At the r2SCAN level, double perovskite Ba2ScTaO6 [Fm-3m] shows an enthalpy of formation of -3.51 eV per atom.
At the r²SCANh level, Ac1 O32 Ra1 Rb31 Ti7 [P1, no. 1] shows an enthalpy of formation of -2.19 eV per atom.